Simulation summary

With DFT (PBEsol), we obtain for the band of the antisymmetric C-H stretch of CH3 bonded to Si (6 modes per cell) at the reacting site after the step O-H* + SiMe3(NMe2) → O-SiMe3* + HNMe2 on Si(111) with a full monolayer of OH groups in on-top sites (1.2 nm² cell) (remark: not checked against measurements; an idealized termination; the product may have lower forms; rough, from few k-points) an infrared intensity (per cell, summed over both in-plane directions) of 43 km/mol.
Calculations on the band of the bend of OH bonded to Si (mixed with the Si-O stretch of OH bonded to Si; motion of the slab's own bonds; 2 modes per cell) at the reacting site before the step O-H* + SiMe3(NC4H8) → O-SiMe2(NC4H8)* + CH4 on (101)-oriented alpha-cristobalite SiO$_{2}$ with 4.9 Q3 Si-OH surface sites per nm² (1.6 nm² cell) with DFT (PBEsol) (remark: not checked against measurements) yield an infrared intensity (per cell, field normal to the surface) of 30 km/mol.